| crystal | space group | system | theory | remark | result |
|---|---|---|---|---|---|
| monoclinic ZrO2 | P21/c | Nb on Zr's site next to interstitial F, charge +1, spin 1/2, about C1 symmetry, nucleus: O with 3 Zr at 2.07 to 2.17 Å and 1 O at 2.25 Å, 2.25 Å from the atom with the most spin | DD-PBE0 on HSE06 geometries | a lower, rearranged state exists | ¹⁷O Fermi contact term -44.9 MHz; ¹⁷O anisotropic hfi parameter (A∥ − a)/2 -30.9 MHz; nuclear quadrupole coupling constant of ¹⁷O -2.52 MHz; net spin within the atom's Voronoi cell 0.183 electrons |
| unpassivated Si(100) reconstructed into asymmetric dimers with p(2×2) periodicity | - | band of the bend of CH bonded to two C and Hf (mixed with the C-C stretch of CH bonded to two C and Hf; the 3rd highest in wavenumber of 6 such; one mode per cell) at the reacting site after the step HfCp(NMe2)3 → Hf(C5H5)(NMe2)2* + NMe2*, A_cell = 1.2 nm² | r2SCAN+rVV10 | not checked against measurements; the product may have lower forms | IIR per cell (E ⊥ surface) 0.2 km/mol |
| the second transition state in the aqueous cleavage of the Si-N bond of Si(NH2)(OH)2-NHSiH3 (a cluster model of silicon nitride) by HO2⁻ (keeping its O-O bond) | - | 3 further explicit waters, etchant at 1 mol/L, associative path; at this point: H transfer | B3LYP-D4/C-PCM | - | distance between the central Si and the leaving N 1.927 Å; magnitude of the imaginary vibrational frequency 951 cm⁻¹ |
| rutile titanium dioxide | #136 | Ta substitutional on Ti, charge 0, spin 1/2, about C2v symmetry, nucleus: Ti with 6 O at 1.86 to 2.03 Å, 2.86 Å from the atom with the most spin, the higher in isotropic coupling's size of 2 such | DD-PBE0 on HSE06 geometries | hardly checked against measurements for such a metal; the defect's images may have set the spin's place; the orbital term is left out, and may be large | ⁴⁷Ti anisotropic hyperfine coupling b (A∥ = a + 2b) -1.48 MHz |
| a free-standing (100) film of 6 cation layers cut from antipolar orthorhombic (Pbca) Hf0.5Zr0.5O2 | - | indexed on a 10.0 × 5.2 × 5.1 Å cell, Hf and Zr in alternate planes, with 1 H2O taken up on each face per 27 Å² cell | r2SCAN on r2SCAN+rVV10 geometries | the same calculation in r2SCAN+rVV10 missed its lab check; the bare film is only metastable | total-energy change on adsorption per H₂O added to the pristine slab (negative if stabilizing) -1.889 eV |
| reaction Al(N(CH3)2)2(Me-amd)* → Al(N(CH3)2)2* + Me-amd* on Al/Cu-terminated η2-CuAl(001) (axes b < c < a) | - | Me-amd: N,N'-dimethylacetamidinate | rev-vdW-DF2 | this method puts whole depositions too far uphill | reaction energy relative to isolated adsorbed species, without coadsorbate interactions -0.64 eV |
| the aqueous equilibrium [Co(C2O4)(H2O)4]⁺ + C2O4²⁻ ⇌ [Co(C2O4)2(H2O)2]⁻ + 2 H2O | - | ligand, in any protonation state: oxalate | PBE0-D3(BJ)/SMD//B3LYP-D4 with 12 explicit outer waters | the same calculation in ωB97M-V/SMD missed its lab check; the method's mean absolute error on like measurements is 3.3 log units | decadic logarithm of the complexation constant at 25 °C 14.2 |
| Al2O3 on GaN(0001) | - | O atom (bonded to 2 Al at 1.94 to 1.96 Å and 2 Ga at 2.01 to 2.07 Å; 4.4 Å from the defect's centre; 0.8 Å into the amorphous Al2O3 from the interface at the Ga face (0001) of GaN) at an N vacancy with added 2 F (charge +1; 1.1 Å into the GaN from the interface at the Ga face (0001) of GaN) in a stack | HSE06 ΔSCF | atoms' shifts narrowly missed their lab check; one small model of the interface; the glass has partly ordered; includes a wider rearrangement of the stack | O 1s binding energy shift with respect to the same atom without the defect 0.51 eV |
| hexagonal La2O3 | P-3m1 | Y on La's site next to a vacancy of O, charge +1, spin 1/2, on the O site with 6 La at a mean 2.73 Å, about Cs symmetry, nucleus: La with 7 O at 2.35 to 2.75 Å, 3.82 Å from the atom with the most spin | DD-PBE0 on HSE06 geometries | - | net spin within the atom's Voronoi cell 0.001 electrons |
| a bilayer of α-In2Se3-type Al2Te3 (fourfold side down) on α-In2Se3-type Al2Te3 (fourfold side up) in AcBbA BaAcB stacking | - | sites lettered from the bottom, anions in capitals | r2SCAN+rVV10 | not checked against measurements | valence band edge position EV relative to E_vac above the slab (at 0.26 of the path from Γ to M) -5.856 eV; contribution of layer 1 from the bottom to the valence band maximum 50 %; contribution of layer 2 from the bottom to the valence band maximum 50 %; conduction band edge position Ec relative to the upper vacuum level, at 0.91 of the way from the zone center to M -4.812 eV; share of the CBM partial charge density in layer 1 from the bottom 50 %; share of the CBM partial charge density in layer 2 from the bottom 50 % |
| the aqueous cleavage of the Hf-N bond of HfF3-NHHf(OH)3 (a cluster model of the oxidised surface of a nitride of Hf) by H3PO4 | - | 3 further explicit waters, etchant at 1 mol/L, a path on which the metal first binds the new group | PBE0-D3(BJ)/SMD//B3LYP-D4 | this method missed its lab check; includes the metal's uptake of water; the metal may hold too few waters; forms with a further bridge, which can be much lower, were left out | reactant-complex free energy at 25 °C, referenced to the free reactants -167.1 kJ/mol; Gibbs free energy change at 25 °C from the separated reactants to transition state 1 (Hf-O bond-forming step) -147.9 kJ/mol; G_rel of the intermediate after coordination of a new non-water ligand to the metal and before bond cleavage (25 °C, reference: separated reactants) -212.4 kJ/mol; ΔG_TS2 relative to the free reactants (Hf-N breaking, T = 25 °C) -148.5 kJ/mol; G_rel of the product complex (25 °C, reference: infinitely separated reactants) -264.1 kJ/mol |
| Nb-O bond breaking by H₂O₂(aq), without O-O scission, in Nb₂O₅ modeled as a NbO(OH)₂-ONbO(OH)₂ cluster | - | 3 added explicit waters, c(etchant) = 1 mol/L, via initial addition of the new group to the metal | LC-ωPBE-D3(BJ)/SMD//B3LYP-D4 | this method missed its lab check; includes the metal's uptake of water; the metal may hold too few waters; forms with a further bridge, which can be much lower, were left out | free-energy change from the separated reactants to the third intermediate at 25 °C (scissile bond intact, incoming non-water group coordinated to the metal) -49.0 kJ/mol |